Simulation summary

Calculations on Na3Ag2F5 (space group Immm) with DFT (PBE) yield a mean atomic volume of 14.3 A^3/atom.